Calculated properties

At the MACE-MPA-0 (machine-learned potential) level, ordered Ta$_{1.5}$Nb$_{0.5}$O$_{5}$ (Pm) (remark: doubtful) shows a mixing enthalpy with respect to Pmmn Ta$_{2}$O$_{5}$ and Pmmn Nb$_{2}$O$_{5}$ of 3.574 meV/atom.